Calculated properties

With DFT-LDA, we obtain for K$_{2}$RbBiF$_{6}$ (potassium rubidium bismuth fluoride) [No. 146] (remark: doubtful: it includes the strain energy of another functional's geometry) a mixing enthalpy with respect to R3 Rb$_{3}$BiF$_{6}$ and R3 K$_{3}$BiF$_{6}$ of 1.563 meV atom⁻¹.
Calculations on rhombohedral BiF6KRb2 [R3, #146] with HSE06 hybrid DFT (remark: doubtful: it includes the strain energy of another functional's geometry) yield a mixing enthalpy with respect to R3 Rb$_{3}$BiF$_{6}$ and R3 K$_{3}$BiF$_{6}$ of 0.525 meV atom⁻¹.